Calculated properties

gas-phase ion-pair formation e⁻ + AlMe(SiMe3) → AlMe⁺ + SiMe3⁻ + e⁻ by r2SCAN-D4//ωB97X-D3(BJ) (remark: not checked against measurements) -> reaction threshold energy from thermochemistry at 0 K 8.43 eV
the reaction Al(N(CH3)2)(CH3)* → Al(CH3)* + N(CH3)2* on Mo(111) by rev-vdW-DF2 (remark: this method missed its lab check) -> activation barrier relative to the adsorbed reactant 0.46 eV
the gas-phase reaction YCp2(iPr) → YCp2 + iPr by PBE0-D3(BJ) (remark: not checked against measurements) -> bond strength as the dissociation enthalpy at T = 298 K 242.1 kJ/mol, reaction entropy ΔS_r (298 K, 1 bar) 193 J/(mol K)
hexagonal TaSi2 (space group P6222), vacancy-assisted Ge migration, substituting for Si, as a complex with a vacant Si site by optB86b-vdW on r2SCAN geometries (remark: not checked against measurements; activation energies built on it missed their lab check) -> barrier to migration parallel to the (001) plane 0.85 eV, upper-bound activation energy for migration in three dimensions 0.86 eV, highest saddle-point energy for solute jumps, relative to the most stable solute–vacancy pair 0.44 eV
bare Cu(111), ordered monolayer of C6H6O (R-OH → RO* + ½ H2, R = phenyl), 5.21 molecules per nm², 2 per cell by rev-vdW-DF2 (remark: not checked against measurements) -> ΔE_rxn per molecule (vs uncoated surface + gas, negative if favourable) -0.38 eV, SAM formation energy per area vs the unfunctionalized surface and gas-phase precursor (favorable when negative) -2.0 eV/nm², work function of the surface without the monolayer 5.08 eV
wurtzite ZnO (space group P63mc), Mn interstitial migration, path: the lowest for long-range travel, charge +2 by DFT (PBEsol) (remark: a rival form or path lies close; the supercell may bias an open shell's anisotropy; not checked against measurements) -> strain derivative of the migration barrier for biaxial strain in the (001) plane (tensile positive) -13 meV/%, lower limit over orientations of the slope of hopping barrier versus tensile strain, uniaxial loading along [100] -36 meV/%, max. dE_m/dε over orientations (uniaxial stress ∥ [100], tensile ε > 0) 20 meV/%
layered hexagonal (held flat) AlN with B on 8.33% of the cation sites, clamped to the wurtzite phase's (0001) plane at -3% biaxial strain, one quasi-random Al44B4N48 cell by r2SCAN+rVV10 (remark: not checked against measurements) -> cell length a 2.969 Å, unit-cell edge c 5.001 Å
polar orthorhombic (space group No. 29) HfO2 co-substituted with La (6.25% of cation sites) and Ce (3.12% of cation sites) plus compensating O-site vacancies (1.56% of O sites), zero pressure, single Hf29La2CeO63 SQS realization, uniform (no nucleation or domain walls) switching through the tetragonal phase by r2SCAN+rVV10 (remark: the tetragonal structure is distorted) -> saddle-point volume per cation site 34.13 Å^3, theoretical band gap (at the transition state) 2.56 eV
solid Ga(PMe3)ClH2, crystal of discrete molecules, P21, 2 f.u. per primitive cell by rev-vdW-DF2 (remark: this method missed its lab check on differences between like compounds; melting and decomposition are ignored; this method overstates metal-organics' vapor pressures, on average over tenfold; this functional's sublimation energies depend on the pseudopotentials) -> decimal logarithm of the saturated vapour pressure in Pa at 25 °C -0.5, decimal logarithm of the saturated vapour pressure in Pa at 75 °C 1.8, decimal logarithm of the saturated vapour pressure in Pa at 125 °C 3.4, sublimation temperature T_sub at a vapour pressure of 1 mmHg 358 K
amorphous InGaZnO4 of low density (5.53 g/cm³), Zn atom (bonded to 5 O; 2.50 Å from the defect) at an O vacancy (charge +2; the missing O was bonded to 2 In and 2 Zn; nearest metals In at 2.0 Å, Zn at 2.5 Å, In at 2.6 Å, Zn at 3.1 Å and Zn at 3.3 Å) by r2SCAN meta-GGA (remark: such values missed their lab check; a learned potential made the glass; includes a lasting rearrangement of the glass) -> nuclear quadrupole coupling constant C_Q of ⁶⁷Zn -16.5 MHz, asymmetry parameter of the nuclear quadrupole interaction 0.46
amorphous In-Ga oxide (In:Ga = 1:5), O atom (neighbours Ga at 1.86 Å (which has 4 O), Ga at 1.89 Å (5 O), Ga at 1.89 Å (4 O); H at 2.23 Å; 2.23 Å from the defect) at interstitial H (charge 0; as H on metal; nearest metals Ga at 2.1 Å, Ga at 2.1 Å, Ga at 2.6 Å, Ga at 3.0 Å and Ga at 3.1 Å) by r2SCAN meta-GGA (remark: a learned potential made the glass; this form is never the stable one in HSE06) -> ¹⁷O isotropic hyperfine coupling constant -32.6 MHz, smallest-magnitude ¹⁷O A-tensor principal component -18.8 MHz, ¹⁷O hyperfine coupling A_yy (intermediate-magnitude principal value) -19.2 MHz, principal ¹⁷O hyperfine coupling constant of largest magnitude -59.8 MHz
clean Ru(0001), reaction [C2H3O2]* + Ta(NMe2)5 → NMe2* + [C2H3O2]Ta(NMe2)4* (Ta(NMe2)5 = pentakis(dimethylamido)tantalum) at a full inhibitor layer of acetic acid (bound by AcOH → C2H3O2* + ½ H2; 7.6 per nm²), 1.57 nm² slab cell, gas phase at 10 Pa by transition-state theory on r2SCAN+rVV10 (remark: not checked against measurements; a surface atom is drawn up, over an unknown barrier; from a constrained structure, not a true saddle; the final products' energy is unknown; with estimated vibrations) -> log10 of the net rate per site in s⁻¹ at 150 °C, ignoring competing reactions -83.1, log10 of the net rate per site in s⁻¹ at 250 °C, ignoring competing reactions -68.4, log10 of the net rate per site in s⁻¹ at 350 °C, ignoring competing reactions -58.4
diamond cubic Si, Y on a lattice site (YSi), net magnetization 1 μB (q = 0), 0 μB (q = -1) by HSE06 hybrid DFT -> offset ΔQ of the potential energy curve minima for charge states 0 and -1 3.87 amu^½ Å, ΔR_max between charge states 0 and -1 0.33 Å
free-standing (100) slab of polar orthorhombic (Pca21) Hf0.5Zr0.5O2 with 6 cation layers, polar axis [001], Hf planes alternating with Zr planes, NH-for-O substitution at a coverage of 2 per 26 Å² on each surface by r2SCAN+rVV10 (remark: not checked against measurements) -> effective co-ordination number of cation layer 1, counting inwards from the face with positive bound polarisation charge 4.9, effective co-ordination number of cation layer 2, counting inwards from the face with positive bound polarisation charge 6.6, effective co-ordination number of cation layer 3, counting inwards from the face with positive bound polarisation charge 6.7, effective co-ordination number of cation layer 4, counting inwards from the face with positive bound polarisation charge 6.7, effective co-ordination number of cation layer 5, counting inwards from the face with positive bound polarisation charge 6.6, effective co-ordination number of cation layer 6, counting inwards from the face with positive bound polarisation charge 4.9
vapor-phase conversion of ScCl3 and SiH3 into ScCl2 and SiH3Cl by an abstraction mechanism by ωB97X-D3(BJ) -> charge on Sc in the first product from Hirshfeld population analysis 0.66 e, Si-Cl bond length in the second product (bond formed by the reaction) 2.05 Å, MBO(Si–Cl) for the new bond in the second product 1.13, Si Hirshfeld charge (product 2) 0.34 e
amorphous HfO2 between TiN(001) electrodes, N atom (bonded to 6 Ti at 2.09 to 2.15 Å; 3.0 Å from the defect's centre; 2.1 Å into the electrode from the electrode's outer plane) at an N vacancy (4.2 Å into the electrode from the electrode's outer plane) in a stack by PBEsol ΔSCF on r2SCAN geometries (remark: atoms' shifts narrowly missed their lab check; one small model of the interface; the stack has a lower, rebuilt form) -> nitrogen 1s photoelectron binding energy E_b below the Fermi level, calibrated to one experimental reference line 397.51 eV, N 1s binding energy shift with respect to the average peak position within the electrode without the defect 0.15 eV, initial-state (IS) core-level shift ΔE_IS of N 1s, with the mean binding energy inside the electrode of the defect-free system taken as zero 0.09 eV, core-hole relaxation part of the N 1s chemical shift with respect to the average line inside the electrode in the pristine structure 0.06 eV
4H-SiC, W incorporated on the Si sublattice (WSi), 4H polytype, charge 0, spin 1, on the quasi-cubic site of Si, about C3v symmetry, nucleus: Si with 4 C at 1.87 to 1.89 Å, 3.13 Å from the atom with the most spin, mean of 6 alike by DD-PBE0 on HSE06 geometries -> local spin population from Voronoi analysis 0.022 electrons
hydroxylated α-cristobalite SiO2(101) with 4.9 single silanols per nm², reaction O-HfCl3* + H2O → O-HfCl2(OH)* + HCl (co-reactant's ligand exchange; following O-H* + HfCl4 → O-HfCl3* + HCl; the grafted Hf is bonded to one O and one OH of the surface), surface cell area 1.63 nm² by HSE06-D3(BJ)//r2SCAN+rVV10 (remark: r2SCAN+rVV10 missed its lab check on barriers) -> barrier height referenced to the adsorbed state 1.05 eV, TS energy vs. separated reactants 0.10 eV, reverse activation energy from the adsorbed products 0.00 eV, energetic span of the reaction path, desorption included (largest rise from any state to a later one) 1.28 eV
tetragonal La2IrIn8 (space group P4/mmm), at the r2SCAN equilibrium geometry by PBEsol + Boltzmann transport with a constant mean free path (remark: the same calculation in r2SCAN missed its lab check; so anisotropic that a polycrystal's value can lie far from the mean) -> apparent carrier concentration from the magnitude of the mean Hall coefficient at 295 K 1.83 ×10²² cm⁻³, μ_H(295 K) per nm of mean free path 1.90 cm2/V·s
amorphous Si2N2O with 1.7 NH2, 3.4 OH and 3.4 NH per nm², O atom (in C5HF6O2, which has no bond to the surface; bonded to C; accepting an H bond from O; one of 2 alike) of reacted hexafluoroacetylacetone (enol) (split into C5HF6O2 (with no bond to the surface) and H (on N)), at a coverage of 0.85/nm² by PBEsol ΔSCF on r2SCAN+rVV10 geometries (remark: not checked against measurements; one small patch, and a learned potential made the glass; the surface is metastable, as it has a lower form; other products may be lower) -> core-level O 1s binding-energy shift (relative to O bonded to C in gaseous Hhfac) -2.97 eV
reconstructed hydroxylated hexagonal La2O3(0001) with OH groups after adsorption of 1.7 HF/nm², removal of one surface atom as H2O(g), surface unit cell of 1.20 nm² by RPBE//r2SCAN+rVV10 (remark: not checked against measurements; a rebuilt layer, which a real surface needn't reach; an upper bound) -> removal energy at the easiest site found, with any ligands taken from the surface 0.56 eV
amorphous 4:2:3 indium-gallium-zinc oxide, O atom (bonded to 1 In, 1 Ga and 2 Zn; 3.99 Å from the defect) at an O vacancy holding one H (charge -1; as H on metal; the missing O was bonded to 3 In and 1 Zn; nearest metals In at 2.2 Å, In at 2.2 Å, Zn at 2.3 Å, In at 2.3 Å and Ga at 3.2 Å) by r2SCAN meta-GGA (remark: such values missed their lab check; a learned potential made the glass; it may ionize in a larger cell; metals trap two of the electrons, and in HSE06 such forms are almost never as stable as charge +1) -> ¹⁷O C_Q 3.58 MHz, asymmetry parameter of the nuclear quadrupole interaction 0.33
the reaction SiCl2* → SiCl* + Cl* on Rh(111) by rev-vdW-DF2 -> Si-Cl bond length in the transition state (breaking bond) 2.60 Å, magnitude of the TS imaginary frequency with the slab atoms held fixed 79 cm⁻¹, Q_ads^TS (Bader, net) 0.39 e, ZPVE correction to the forward barrier height -0.02 eV
one N atom replacing one O atom in amorphous In-Ga-Zn oxide (In:Ga:Zn atomic ratio 5:1:3), Q = 0, N coordination: 1 × Zn at 1.96 Å, 2 × In at 2.12, 2.16 Å by r2SCAN meta-GGA (remark: a learned potential made the glass) -> Bader charge of that N -1.09 e